First-principles data

* NbMoS3Se (P3m1), +2.4% biaxial strain in the (10-10) plane: LDA density of states within about 0.2 eV of the Fermi level 0.466 states/eV per atom
* Co3Ni4Cu3 (P3m1), -3% biaxial strain in the (0001) plane, other dimensions held: vdW-DF density of states within about 0.2 eV of the Fermi level 0.874 states/eV per atom, spin polarisation near the Fermi level -57.11 %, largest spin moment on one atom 1.560 μB
* ordered SnS1.25Se0.75 (Cm, #8), Cm ordered phase, 33% dissimilar pairs: r2SCAN (remark: doubtful) hole mass (harmonic mean over directions) 0.611 m_e
* Sn3GeSi2N8 (Imm2), +3.38% shear strain between [001] and [010]: mBJ calculated band gap 1.8 eV
* NbPbS2 (niobium lead sulfide) (P6_3/mmc, #194): LDA (remark: doubtful) density of states within about 0.2 eV of the Fermi level 0.348 states/eV per atom
* HfV (P-6m2): AM05 (remark: doubtful: it includes the strain energy of another functional's geometry) formation energy 0.4 eV per atom
* AgHgAsTe3 (Cc, #9): r2SCAN volume 31 Å³ per atom
* In6GeS (P-6m2, #187), at a pressure of 1 GPa: LDA density of states within about 0.2 eV of the Fermi level 0.387 states/eV per atom